tetragonal AgCuHgSiSe4 (I-4), (001)-oriented surface, Ag (out of AgCu) termination above 2 Se, from the bulk band edges by DFT-r2SCAN => electron affinity 4.67 eV
triclinic Cu4Mo5O17 (P-1), (1-10)-oriented surface, O termination above Cu, O and 2 O, from the bulk band edges by DFT-HSE06 => electron affinity 5.04 eV
tetragonal ZnGa2SiAs4 (I-42m), (110)-oriented surface, ZnSiAs2 termination above Ga2As2, from the bulk band edges by DFT-r2SCAN => electron affinity 3.98 eV
monoclinic La2Si3O9 (C2/m), (001)-oriented surface, a half-occupied layer of O termination above 2 O and Si, from the bulk band edges by DFT-r2SCAN => electron affinity 1.86 eV
monoclinic MoO3 (molybdic oxide) (Pc), (10-1)-oriented surface, a half-occupied layer of O termination above O, from the bulk band edges by DFT-r2SCAN => electron affinity 5.90 eV; vs experiment: MoO3 (Pnma): electron affinity = 6.4 eV
orthorhombic K2CuF4 (potassium tetrafluorocuprate(II)) (Cmce), (001)-oriented surface, F termination above K2CuF2, from the bulk band edges by DFT-r2SCAN => electron affinity 4.27 eV
tetragonal MgCdGe2P4 (I-4), (110)-oriented surface, P termination above CdGe, from the bulk band edges by DFT-HSE06 => electron affinity 3.65 eV
orthorhombic C4H6MnO6 (P2_12_12_1), (010)-oriented surface, H termination above HO, O, H (out of C2H), a half-occupied layer of H, 2 C (out of C2H) and O, from the bulk band edges by DFT-HSE06 => electron affinity 1.83 eV
rhombohedral Ca4RuO6 (R-3c), (10-11)-oriented surface, O termination above 2 Ca, from the bulk band edges by DFT-r2SCAN => electron affinity 1.98 eV
juangodoyite Na2Cu(CO3)2 (P2_1/c), (001)-oriented surface, NaO termination above CO, from the bulk band edges by DFT-HSE06 => electron affinity 3.32 eV
Ag3SbS4 (Pmn21), (100) surface, ending in AgS over AgSbS2, from the bulk band edges by DFT-r2SCAN => electron affinity 5.27 eV
tetragonal Cu2AlBSe4 (I-4), (110)-oriented surface, CuBSe2 termination above Se, from the bulk band edges by DFT-HSE06 => electron affinity 3.16 eV
cubic rubidium nickel fluoride (Pm-3m), (100)-oriented surface, RbF termination above NiF2, from the bulk band edges by DFT-HSE06 => electron affinity 0.15 eV
niningerite (magnesium sulphide), (110)-oriented surface, MgS termination above MgS, from the bulk band edges by DFT-HSE06 => electron affinity 2.26 eV
vacancy-ordered double perovskite caesium hafnium iodide, (111)-oriented surface, CsI3 termination above Hf, from the bulk band edges by DFT-HSE06 => electron affinity 3.06 eV
orthorhombic CrThS3 (Pnma), (001)-oriented surface, Th termination above 2 S, from the bulk band edges by DFT-r2SCAN => electron affinity 3.16 eV
monoclinic Cs3(HSeO4)(SeO4) (P2_1/m), (100)-oriented surface, 2 Cs termination above 2 O, from the bulk band edges by DFT-r2SCAN => electron affinity 1.35 eV
orthorhombic CrWO4 (Cmmm), (111)-oriented surface, 2 O termination above CrW, from the bulk band edges by DFT-HSE06 => electron affinity 4.64 eV
orthorhombic Ag3VSe2S2 (Cmm2), (010)-oriented surface, a half-occupied layer of Ag termination above S, from the bulk band edges by DFT-HSE06 => electron affinity 5.18 eV
monoclinic Y2Si2O7 (YDS) (P2_1/m), (001)-oriented surface, 2 O termination above Si, from the bulk band edges by DFT-HSE06 => electron affinity 2.18 eV
trigonal BaMgNiF6 (P-31c), (10-11)-oriented surface, F termination above F and Mg, from the bulk band edges by r2SCAN+U => electron affinity 2.01 eV
rhombohedral ordered Cd0.5Zn0.5Te (R3m), (01-18)-oriented surface, CdZnTe termination above Te, from the bulk band edges by DFT-HSE06 => electron affinity 3.81 eV
NiAs-type barium monoxide, (10-10)-oriented surface, Ba termination above 2 O, from the bulk band edges by DFT-HSE06 => electron affinity -1.46 eV; vs experiment: BaO (Fm-3m): electron affinity = 1 eV
orthorhombic La7GdO12 (I2_12_12_1), (111)-oriented surface, O termination above 2 O, from the bulk band edges by DFT-HSE06 => electron affinity 1.00 eV